[HSE] cubic TlHgF3 (space group Pm-3m, no. 221) (remark: doubtful: two programs disagree under PBEsol): formation energy = -1.61 eV/atom
[HSE06+D3(BJ)] ZrTa2VS8 (space group P2/m): magnetic moment = 0.16 μB/atom
[r²SCAN] tetragonal Cr2NiPt5 (space group I4/mmm, no. 139): volume = 14.3 Å³/atom
[GGA-PBEsol] monoclinic Zr2Nb2Ge3 (space group C2/m, no. 12): formation energy = -0.50 eV/atom
[TPSS] rhombohedral CdBe4SSe4 (space group R3m, no. 160): formation energy = -0.75 eV/atom
[r²SCAN] tetragonal Cs2NaScCl6 (cesium sodium scandium chloride) (space group P4/mmm, no. 123), ordered P4/mmm structure with 67% unlike-atom pairs: energy relative to the Fm-3m order = 37.35 meV/atom
[GGA-PBEsol] cementite-type nickel carbide: density of states within about 0.4 eV of the Fermi level = 0.672 states/eV per atom, energy relative to the R-3c structure = 19.32 meV/atom
[r²SCAN] hexagonal La3CoAlS7 (space group P63, no. 173), spin-polarized, FM: formation energy = -1.96 eV/atom
[GGA-PBEsol] hexagonal Ba2SrCl6 (space group P-62m, no. 189): elastic constant C13 = 27.42 GPa, elastic constant C33 = 57.72 GPa, elastic constant C44 = 20.18 GPa, Poisson's ratio (Hill average) = 0.307, longitudinal speed of sound in a polycrystal = 4.017 km/s, transverse speed of sound in a polycrystal = 2.118 km/s
[PET-OMat-S (machine-learned potential)] rhombohedral TaNbW2C3 (space group R3m, no. 160): shear modulus (Hill average) = 104.0 GPa, Young's modulus (Hill average) = 278.2 GPa, elastic constant C11 = 462.3 GPa, elastic constant C12 = 171.7 GPa, elastic constant C13 = 217.9 GPa, elastic constant C33 = 428.4 GPa
[SCAN] rhombohedral Sc2YS (space group R-3m, no. 166): volume = 23.9 Å³/atom
[GGA-PBEsol] orthorhombic ordered Rb0.5K0.5CO (space group Cmcm, no. 63): electron effective mass = 0.64 m_e